Relaxed structures from a DFT study of one Se atom on free-standing monolayer 1H-WSe2 with two Se vacancies, one in each face and as close as they can be

They can include metastable forms, forms that only their symmetry keeps from distorting, and reference structures, such as a clean host or a free molecule. Many lattices were held, and may come from another functional. Learned potentials proposed many of the starting structures, and made any amorphous part.

A sheet (53 Se and 27 W atoms, net moment 2 μB), relaxed in r2SCAN+rVV10:
80
Lattice="14.869 8.5846 0 -14.869 8.5846 0 0 0 17" pbc="T T F"
Se -1.601 2.72 5.619
Se 1.594 2.72 5.619
Se -6.619 5.716 5.609
Se -3.295 5.679 5.606
Se -0.003 5.673 5.608
Se 3.288 5.679 5.606
Se 6.613 5.715 5.61
Se -11.714 8.591 5.613
Se -8.306 8.583 5.609
Se -4.962 8.575 5.612
Se -1.655 8.565 5.611
Se 1.647 8.565 5.611
Se 4.954 8.574 5.612
Se 8.299 8.582 5.61
Se 11.707 8.59 5.613
Se -9.931 11.428 5.606
Se -6.606 11.44 5.609
Se 6.599 11.44 5.608
Se 9.924 11.428 5.605
Se -3.283 11.464 5.608
Se -0.004 11.451 5.605
Se 3.275 11.464 5.607
Se -4.925 14.316 5.608
Se 4.918 14.317 5.607
Se -1.569 14.409 5.613
Se 1.562 14.409 5.612
W -0.003 3.744 7.27
W -3.286 3.761 7.264
W 3.279 3.761 7.264
W -1.649 6.641 7.268
W 1.642 6.641 7.268
W -8.288 6.673 7.266
W -4.952 6.656 7.266
W 4.945 6.655 7.267
W 8.281 6.673 7.267
W -13.477 9.372 7.261
W 13.47 9.371 7.261
W -9.981 9.531 7.267
W -6.629 9.528 7.267
W -3.302 9.541 7.267
W -0.004 9.532 7.266
W 3.294 9.541 7.266
W 6.622 9.528 7.266
W 9.974 9.531 7.267
W -8.268 12.387 7.267
W -4.943 12.405 7.267
W -1.625 12.438 7.265
W 1.617 12.438 7.265
W 4.936 12.405 7.265
W 8.26 12.387 7.266
W -3.251 15.282 7.265
W 3.244 15.282 7.265
W -0.003 15.537 7.261
Se -1.593 2.707 8.908
Se 1.586 2.707 8.909
Se -6.62 5.716 8.923
Se -3.296 5.679 8.926
Se -0.003 5.67 8.93
Se 3.289 5.679 8.926
Se 6.613 5.716 8.923
Se -11.719 8.59 8.918
Se -8.307 8.582 8.924
Se -4.962 8.575 8.922
Se -1.655 8.566 8.924
Se 1.647 8.566 8.924
Se 4.954 8.575 8.921
Se 8.3 8.582 8.924
Se 11.712 8.59 8.918
Se -9.931 11.427 8.926
Se -6.606 11.44 8.924
Se 6.599 11.441 8.923
Se 9.924 11.428 8.926
Se -3.282 11.465 8.925
Se -0.003 11.453 8.926
Se 3.274 11.466 8.924
Se -4.924 14.317 8.924
Se 4.917 14.317 8.923
Se -1.566 14.412 8.915
Se 1.559 14.412 8.915
Se -0.008 2.405 11.395

A sheet (53 Se and 27 W atoms, net moment 2 μB), relaxed in r2SCAN+rVV10:
80
Lattice="14.869 8.5846 0 -14.869 8.5846 0 0 0 17" pbc="T T F"
Se -1.598 2.723 5.601
Se 1.597 2.722 5.601
Se -6.618 5.718 5.591
Se -3.293 5.681 5.588
Se -0.001 5.675 5.588
Se 3.291 5.68 5.587
Se 6.615 5.718 5.59
Se -11.714 8.594 5.596
Se -8.305 8.584 5.591
Se -4.96 8.577 5.592
Se -1.652 8.567 5.591
Se 1.651 8.568 5.591
Se 4.958 8.577 5.592
Se 8.302 8.585 5.591
Se 11.711 8.594 5.597
Se -9.929 11.43 5.587
Se -6.604 11.442 5.59
Se 6.601 11.442 5.59
Se 9.926 11.43 5.588
Se -3.28 11.467 5.588
Se -0.001 11.454 5.586
Se 3.279 11.467 5.589
Se -4.923 14.319 5.589
Se 4.92 14.319 5.59
Se -1.566 14.412 5.595
Se 1.565 14.412 5.594
W -3.284 3.764 7.246
W 3.281 3.763 7.246
W -1.646 6.644 7.248
W 1.645 6.644 7.248
W -8.286 6.675 7.247
W -4.95 6.658 7.248
W 4.948 6.658 7.247
W 8.283 6.675 7.247
W -13.475 9.377 7.246
W 13.474 9.377 7.246
W -9.98 9.533 7.249
W -6.627 9.53 7.248
W -3.299 9.543 7.247
W -0.001 9.534 7.246
W 3.298 9.544 7.247
W 6.624 9.53 7.248
W 9.975 9.533 7.249
W -8.266 12.389 7.247
W -4.941 12.407 7.247
W -1.622 12.44 7.246
W 1.62 12.441 7.246
W 4.938 12.407 7.248
W 8.262 12.389 7.248
W -3.249 15.284 7.248
W 3.245 15.285 7.247
W 0 15.54 7.244
W 0 3.748 7.251
Se -1.591 2.715 8.893
Se 1.589 2.714 8.893
Se -6.618 5.719 8.904
Se -3.294 5.683 8.907
Se -0.001 5.674 8.91
Se 3.292 5.682 8.907
Se 6.615 5.718 8.904
Se -11.716 8.594 8.901
Se -8.305 8.584 8.905
Se -4.959 8.578 8.902
Se -1.652 8.568 8.904
Se 1.65 8.568 8.904
Se 4.957 8.577 8.902
Se 8.301 8.584 8.905
Se 11.713 8.593 8.901
Se -9.928 11.43 8.908
Se -6.604 11.443 8.904
Se 6.601 11.442 8.905
Se 9.925 11.43 8.908
Se -3.28 11.467 8.905
Se -0.001 11.455 8.907
Se 3.277 11.468 8.905
Se -4.922 14.319 8.905
Se 4.919 14.32 8.905
Se -1.563 14.413 8.896
Se 1.562 14.414 8.897
Se -0.002 2.56 11.414

A sheet (53 Se and 27 W atoms), relaxed in r2SCAN+rVV10:
80
Lattice="14.869 8.5846 0 -14.869 8.5846 0 0 0 17" pbc="T T F"
Se -1.702 2.896 6.793
Se 1.54 3.037 6.804
Se -6.577 5.66 6.836
Se -3.324 5.724 6.845
Se 6.559 5.676 6.846
Se -0.049 5.814 6.831
Se 3.27 5.89 6.753
Se -11.469 8.401 6.804
Se -8.134 8.472 6.754
Se 8.249 8.544 6.835
Se -4.943 8.576 6.849
Se -1.685 8.615 6.833
Se 1.613 8.644 6.835
Se 4.955 8.601 6.848
Se 11.595 8.604 6.841
Se -6.674 11.428 6.846
Se 3.296 11.429 6.846
Se 6.618 11.404 6.834
Se -3.345 11.458 6.836
Se 1.656 14.248 6.793
Se 5.01 14.221 6.831
Se -1.62 14.325 6.841
Se 4.761 2.749 6.919
Se 9.912 5.723 6.869
Se 9.9 11.403 6.857
Se -0.045 11.457 6.857
Se 0.516 0.298 8.378
W -1.736 1.095 8.512
W 2.779 1.605 8.471
W -3.32 3.81 8.509
W 6.519 3.764 8.498
W -0.161 3.926 8.498
W 3.158 4.143 8.493
W -8.205 6.619 8.503
W -4.962 6.658 8.508
W -1.686 6.726 8.508
W 4.924 6.693 8.503
W 8.218 6.651 8.506
W 11.606 6.701 8.508
W 1.63 6.755 8.503
W -9.703 9.249 8.493
W -6.611 9.503 8.503
W 3.285 9.543 8.507
W 6.621 9.519 8.508
W 9.891 9.486 8.512
W -3.316 9.56 8.508
W -0.042 9.558 8.509
W 4.982 12.347 8.507
W -5 12.377 8.506
W -1.708 12.408 8.512
W 1.639 12.39 8.509
W 8.256 12.355 8.509
W 0.08 15.119 8.512
W 3.319 15.068 8.499
Se 4.758 2.747 10.062
Se 9.91 5.722 10.144
Se -1.694 2.899 10.219
Se 1.542 3.001 10.163
Se -6.581 5.664 10.178
Se -3.323 5.726 10.171
Se 6.556 5.67 10.158
Se -0.043 5.805 10.175
Se 3.268 5.878 10.246
Se -11.5 8.42 10.163
Se -8.145 8.477 10.247
Se 8.246 8.54 10.182
Se -4.948 8.577 10.165
Se -1.685 8.613 10.184
Se 1.615 8.639 10.178
Se 4.954 8.596 10.165
Se 11.592 8.599 10.18
Se -6.681 11.428 10.158
Se 3.297 11.429 10.171
Se 6.616 11.405 10.184
Se 9.9 11.405 10.164
Se -3.35 11.456 10.182
Se -0.043 11.456 10.163
Se 5.005 14.23 10.176
Se -1.627 14.325 10.18
Se 1.663 14.253 10.219
